DFT results

Within MS1, monoclinic Sr4AsP3F4 (No. 8) is found to have a theoretical bandgap energy of 0.00 eV.